| compound | system | theory | electron affinity [eV] |
|---|---|---|---|
| phase Egg (AlSiO3(OH)) | (001)-oriented surface, terminated by O over SiH, from the bulk band edges | hybrid DFT (HSE06) | -0.09 |